Within r²SCAN, orthorhombic Pt₈K₂P (Amm2) is found to have a bulk modulus B_0 of 146 GPa.
ZnInPS (R3m) was studied in r²SCAN+rVV10, where its bulk modulus B_0 equals 72 GPa.